{"compound": "NiZn8", "space_group": "I4/mmm", "system": "on the lattice of NiAg8", "method": "DFT (r2SCAN)", "lowest optical phonon frequency at Γ (imaginary shown as negative) [cm-1]": 18.36}
{"compound": "SeTeZn₂", "space_group": "Cm", "system": "+2.4% biaxial strain in the (001) plane", "method": "DFT (PBEsol)", "lowest optical phonon frequency at Γ (imaginary shown as negative) [cm-1]": 36.62}